Calculated properties

When Rb8Zn8Mo12O47(O2) [P1] is calculated with r²SCAN, the bulk modulus is 34 GPa.
We ran r²SCAN on GaAl3O6 [P-1] and found that its bulk modulus is 199 GPa.
We ran r²SCAN on LiFeIr3Al [Amm2] and found that its bulk modulus is 215 GPa.
When CsOCN [Ima2] is calculated with r²SCAN, the bulk modulus is 19 GPa.
We ran r2SCAN+rVV10 on LiSc6RuI12 [R-3] and found that its bulk modulus is 23 GPa.
We ran GGA-PBEsol on Sc17Zr18Mo [P312] and found that its bulk modulus is 79 GPa.
When Y4Ni3Si [Pmm2] is calculated with r²SCAN, the bulk modulus is 80 GPa.
We ran r²SCAN on AgNbO4 [P-1] and found that its bulk modulus is 110 GPa.
When ScTi3Ni3Pt9 [P4/mmm] is calculated with r²SCAN, the bulk modulus is 235 GPa.
We ran r²SCAN on Ba4PdPt3Si4 [P1] and found that its bulk modulus is 51 GPa.
We ran r²SCAN on BaSc8SnSb4Te5 [P2/m] and found that its bulk modulus is 48 GPa.
When CoMn7O8 [F-43m] is calculated with r²SCAN, the bulk modulus is 124 GPa.